Computed values

crystal; space group; functional; bulk modulus [GPa]; experiment
YMnB2; #62; DFT-r2SCAN; 118; -
(COS)(PF5)7; P3m1; r²SCAN+rVV10; 12; -
LiRa2PO2N2; #36; r²SCAN+rVV10; 82; -
Dy5Ga3O12; Ia-3d; DFT-r2SCAN; 157; -
CaSc7Ta2C6Cl6; #12; DFT-r2SCAN; 90; -
Mg2Ni3Ga; R-3m; DFT-r2SCAN; 126; -
SrMg2Se3; #164; r²SCAN+rVV10; 59; -
NaTiW3Si8N16; #187; DFT-r2SCAN; 106; -
Nb3Ga2; P4/mbm; DFT-r2SCAN; 179; -
SrAg2Sn2Cl8; #34; r²SCAN+rVV10; 17; -
Ca5Mn2O8; #71; r²SCAN+U; 120; -
CsOH·3H2O; #14; r²SCAN+rVV10; 21; -
TaRe2C2; #194; DFT-r2SCAN; 372; -
In4TiSe2S6; R3m; r²SCAN+rVV10; 54; -
Zr3Ta6C7; #162; DFT-PBEsol; 253; -
TaNb2Re3; #6; DFT-r2SCAN; 277; -
Mn2InSbO6; #146; r²SCAN+U; 154; -
Pb2Ti3O8; Pbam; DFT-r2SCAN; 25; -
AgCdBeAlS4; #82; r²SCAN+rVV10; 77; -
IrGa2; Fm-3m; DFT-r2SCAN; 153; -
Sr2TiGeO6; #123; DFT-r2SCAN; 191; -
Zr3Al3N; Fd-3m; DFT-r2SCAN; 144; -
LiSr4Tl12; Im-3m; DFT-r2SCAN; 32; -
Na2LiBiO4; #13; r²SCAN+rVV10; 77; -
CsBaSr2Ge4; #59; DFT-r2SCAN; 26; -
CrMoO3; R-3; r²SCAN+U; 214; -
Y2Ni3Ga; #194; DFT-r2SCAN; 116; -
Zr24IrO47; #1; DFT-r2SCAN; 190; -
RaPb2TeSe2; #164; DFT-r2SCAN; 42; -
galena (PbS); -; r²SCAN+rVV10; 61; bulk modulus = 62 GPa (cubic, 293 K, polycrystal average from single-crystal data)
Mo3Ge5; P-4n2; DFT-r2SCAN; 169; -
MnFeSnSb2(PO4)6; #146; r²SCAN+U; 67; -